First-principles data

interstitial H2 in low-density a-InGaZnO4 (5.24 g/cm³), mean over sites beside voids
functional: HISS + transition-state theory with r²SCAN prefactors
remark: a learned potential made the glass; not checked against measurements
lg of the lowest-barrier H2 hop rate in s⁻¹ at 100 °C and charge 0: -2.0
lg of the lowest-barrier H2 hop rate in s⁻¹ at 250 °C and charge 0: 1.9
lg of the lowest-barrier H2 hop rate in s⁻¹ at 400 °C and charge 0: 4.0